Calculations on chlorine transfer from adsorbed SiCl₃N(C(CH₃)(NCH₃))(CH₃) to the Co/Si-terminated CoSi(100) surface leaving adsorbed SiCl₂N(C(CH₃)(NCH₃))(CH₃) with r2SCAN+rVV10//rev-vdW-DF2 (remark: the same calculation in rev-vdW-DF2 missed its lab check; a lower, chelated state may have been missed; DFT didn't follow the whole path; the slab's lower magnetic state isn't used) yield an E_a from the adsorbed reactant of 0.25 eV.